| Formula | Symmetry | Functional | Result |
|---|---|---|---|
| Li8Fe4O11 | P1 | r²SCAN+U | electron density-of-states effective mass 13 m_0; effective density of states at the conduction band edge at 300 K 1.2e+21 cm⁻³; CB1–CB2 separation within the CBM spin channel 0.15 eV; hole effective mass m_h* 35 m_0; hole DOS effective mass 14 m_0; N_V (300 K) 1.3e+21 cm⁻³ |
| Cm2O2(SO4) | C2/c | r2SCAN | electron density-of-states effective mass 4.6 m_0; effective density of states at the conduction band edge at 300 K 2.4e+20 cm⁻³; CB1–CB2 separation within the CBM spin channel 0.03 eV; hole effective mass m_h* 4.1 m_0; hole DOS effective mass 6.6 m_0; N_V (300 K) 4.2e+20 cm⁻³ |
| C14H17N3O3 | P-1 | r²SCAN+rVV10 | electron density-of-states effective mass 5.9 m_0; effective density of states at the conduction band edge at 300 K 3.6e+20 cm⁻³; energy offset of the second conduction band from the first 0.14 eV; hole effective mass m_h* 4.2 m_0; hole DOS effective mass 7.0 m_0; N_V (300 K) 4.6e+20 cm⁻³ |
| RbAlW2O8 (rubidium aluminum tungstate) | P-3m1 | r2SCAN | electron density-of-states effective mass 12 m_0; effective density of states at the conduction band edge at 300 K 1e+21 cm⁻³; energy offset of the second conduction band from the first 0.00 eV; hole effective mass m_h* 3.0 m_0; hole DOS effective mass 9.1 m_0; N_V (300 K) 6.9e+20 cm⁻³ |
| CoN3Sr | C2/m | r2SCAN | electron density-of-states effective mass 7.3 m_0; effective density of states at the conduction band edge at 300 K 4.9e+20 cm⁻³; CB1–CB2 separation within the CBM spin channel 0.01 eV; hole effective mass m_h* 1.2 m_0; hole DOS effective mass 4.4 m_0; N_V (300 K) 2.3e+20 cm⁻³ |
| ordered Sb2Se2.25S0.75 | P-1 | r²SCAN+rVV10 | electron density-of-states effective mass 1.1 m_0; effective density of states at the conduction band edge at 300 K 2.9e+19 cm⁻³; energy offset of the second conduction band from the first 0.02 eV; hole effective mass m_h* 1.2 m_0; hole DOS effective mass 2.3 m_0; N_V (300 K) 8.8e+19 cm⁻³ |
| Ba(IO3)2 | C2/c | r2SCAN | electron density-of-states effective mass 2.4 m_0; effective density of states at the conduction band edge at 300 K 9.1e+19 cm⁻³; energy offset of the second conduction band from the first 0.33 eV; hole effective mass m_h* 2.5 m_0; hole DOS effective mass 4.9 m_0; N_V (300 K) 2.7e+20 cm⁻³ |
| CaFeO6Sn2 | P4_2/nmc | r²SCAN+U | electron density-of-states effective mass 0.19 m_0; effective density of states at the conduction band edge at 300 K 2.1e+18 cm⁻³; CB1–CB2 separation within the CBM spin channel 2.57 eV; exchange splitting between the conduction band minima of the two spin channels 0.13 eV; hole effective mass m_h* 17 m_0; hole DOS effective mass 9.5 m_0 |
| CaLaMnMoO6 | Pc | r²SCAN+U | electron density-of-states effective mass 6.8 m_0; effective density of states at the conduction band edge at 300 K 4.4e+20 cm⁻³; CB1–CB2 separation within the CBM spin channel 0.00 eV; hole effective mass m_h* 2.9 m_0; hole DOS effective mass 6.2 m_0; N_V (300 K) 3.9e+20 cm⁻³ |
| H6IrLiTl2 | P-3m1 | r2SCAN | electron density-of-states effective mass 1.7 m_0; effective density of states at the conduction band edge at 300 K 5.6e+19 cm⁻³; energy offset of the second conduction band from the first 0.96 eV; hole effective mass m_h* 0.94 m_0; hole DOS effective mass 2.2 m_0; N_V (300 K) 8.4e+19 cm⁻³ |
| Ba2GeS2Te2 | P2_1/m | r²SCAN+rVV10 | electron density-of-states effective mass 0.72 m_0; effective density of states at the conduction band edge at 300 K 1.5e+19 cm⁻³; energy offset of the second conduction band from the first 0.37 eV; hole effective mass m_h* 0.63 m_0; hole DOS effective mass 0.74 m_0; N_V (300 K) 1.6e+19 cm⁻³ |
| CaCuF6Rh | P4_2nm | r2SCAN | electron density-of-states effective mass 3.5 m_0; effective density of states at the conduction band edge at 300 K 1.7e+20 cm⁻³; energy offset of the second conduction band from the first 0.00 eV; hole effective mass m_h* 30 m_0; hole DOS effective mass 20 m_0; N_V (300 K) 2.2e+21 cm⁻³ |
| Ca(VO)2(PO4)2·4H2O | P1 | r²SCAN+U | electron density-of-states effective mass 11 m_0; effective density of states at the conduction band edge at 300 K 9.7e+20 cm⁻³; CB1–CB2 separation within the CBM spin channel 0.00 eV; exchange splitting between the conduction band minima of the two spin channels 0.75 eV; hole effective mass m_h* 6.1 m_0; hole DOS effective mass 4.9 m_0 |
| Ca5O12P2Si | P2_12_12_1 | r2SCAN | electron density-of-states effective mass 0.58 m_0; effective density of states at the conduction band edge at 300 K 1.1e+19 cm⁻³; energy offset of the second conduction band from the first 0.36 eV; hole effective mass m_h* 37 m_0; hole DOS effective mass 18 m_0; N_V (300 K) 1.9e+21 cm⁻³ |
| Be2H2KP | Cmcm | r2SCAN | electron density-of-states effective mass 0.70 m_0; effective density of states at the conduction band edge at 300 K 1.5e+19 cm⁻³; energy offset of the second conduction band from the first 0.77 eV; hole effective mass m_h* 1.0 m_0; hole DOS effective mass 1.3 m_0; N_V (300 K) 3.7e+19 cm⁻³ |
| Cs2SnAs2O6 | P-3m1 | r2SCAN | electron density-of-states effective mass 0.96 m_0; effective density of states at the conduction band edge at 300 K 2.4e+19 cm⁻³; energy offset of the second conduction band from the first 1.80 eV; hole effective mass m_h* 2.7 m_0; hole DOS effective mass 6.9 m_0; N_V (300 K) 4.5e+20 cm⁻³ |
| TbTmS4 | Cm | r2SCAN | electron density-of-states effective mass 0.56 m_0; effective density of states at the conduction band edge at 300 K 1.1e+19 cm⁻³; energy offset of the second conduction band from the first 1.23 eV; hole effective mass m_h* 1.2 m_0; hole DOS effective mass 2.9 m_0; N_V (300 K) 1.2e+20 cm⁻³ |
| AcF8HgK2 | P-1 | r2SCAN | electron density-of-states effective mass 10 m_0; effective density of states at the conduction band edge at 300 K 8.5e+20 cm⁻³; CB1–CB2 separation within the CBM spin channel 3.92 eV; exchange splitting between the conduction band minima of the two spin channels 3.73 eV; hole effective mass m_h* 38 m_0; hole DOS effective mass 13 m_0 |
| Bi2MgZrO6 | R3 | r2SCAN | electron density-of-states effective mass 1.4 m_0; effective density of states at the conduction band edge at 300 K 4.4e+19 cm⁻³; energy offset of the second conduction band from the first 0.87 eV; hole effective mass m_h* 3.4 m_0; hole DOS effective mass 15 m_0; N_V (300 K) 1.4e+21 cm⁻³ |
| MgS5SnSr2 | Cmc2_1 | r2SCAN | electron density-of-states effective mass 0.36 m_0; effective density of states at the conduction band edge at 300 K 5.5e+18 cm⁻³; energy offset of the second conduction band from the first 0.83 eV; hole effective mass m_h* 2.1 m_0; hole DOS effective mass 2.8 m_0; N_V (300 K) 1.2e+20 cm⁻³ |
| La2NiInO6 | P21/c | r²SCAN+U | electron density-of-states effective mass 3.6 m_0; effective density of states at the conduction band edge at 300 K 1.7e+20 cm⁻³; CB1–CB2 separation within the CBM spin channel 0.00 eV; exchange splitting between the conduction band minima of the two spin channels 1.55 eV; hole effective mass m_h* 1.2 m_0; hole DOS effective mass 0.99 m_0 |
| Tl2Cu2USe4 | C2/m | r²SCAN+rVV10 | electron density-of-states effective mass 3.0 m_0; effective density of states at the conduction band edge at 300 K 1.3e+20 cm⁻³; CB1–CB2 separation within the CBM spin channel 0.13 eV; exchange splitting between the conduction band minima of the two spin channels 0.54 eV; hole effective mass m_h* 1.2 m_0; hole DOS effective mass 1.9 m_0 |
| Br6GaPa | C2/m | r²SCAN+rVV10 | electron density-of-states effective mass 34 m_0; effective density of states at the conduction band edge at 300 K 5.1e+21 cm⁻³; energy offset of the second conduction band from the first 0.12 eV; hole effective mass m_h* 0.96 m_0; in-plane effective mass of holes 0.65 m_0; hole DOS effective mass 2.2 m_0 |
| Ba2NbO6Sb | Pmmn | r2SCAN | electron density-of-states effective mass 1.2 m_0; effective density of states at the conduction band edge at 300 K 3.5e+19 cm⁻³; energy offset of the second conduction band from the first 0.20 eV; hole effective mass m_h* 0.78 m_0; hole DOS effective mass 0.81 m_0; N_V (300 K) 1.8e+19 cm⁻³ |